First-principles data

At the DFT-r2SCAN level, SrTaNO2 [P4mm] shows a volume per atom of 13.5 Å³/atom. According to r²SCAN+rVV10, TaNbCo6Al4 [I4/mmm] (-1.5% biaxial strain in the (001) plane) has a mean density of states in a window of roughly ±0.4 eV centred on EF of 0.454 states/eV per atom, an energy difference ΔE with respect to the unstrained lattice of 6.951 meV atom⁻¹ and a half-trace of the in-plane stress tensor (compression negative) of -6.069 GPa. At the MACE-MPA-0 (machine-learned potential) level, orthorhombic Ir2RhAl3 [Cmmm] shows a volume per atom of 13.6 Å³/atom. At the DFT-PBEsol level, cubic ScAgZn2 [Fm-3m] shows a mean density of states in a window of roughly ±0.2 eV centred on EF of 0.366 states/eV per atom, a mean carrier speed at the Fermi energy of 5.958 10⁵ m/s, a polarization-averaged intraband plasma energy of 4.784 eV and a (ρλ)_avg over directions of 13.79 10⁻¹⁶ Ω m². At the DFT-PBEsol level, orthorhombic TiRh2Ge2 [Fmmm] shows a mean density of states in a window of roughly ±0.4 eV centred on EF of 0.652 states/eV per atom and a max. Γ phonon freq. (computed cell) of 350.5 1/cm. According to DFT-HSE06, Mg2ZnO3 [Immm] has a theoretical band-gap energy of 4.73 eV. At the DFT-r2SCAN level, tetragonal TiVN [P4/nmm] (remark: without LO-TO splitting) shows a highest phonon wavenumber at q = 0 (without LO–TO splitting) of 633 1/cm. At the MS-B86bl level, alpha-Sn (at 0.5 GPa) shows a mean density of states in a window of roughly ±0.2 eV centred on EF of 0.062 states/eV per atom.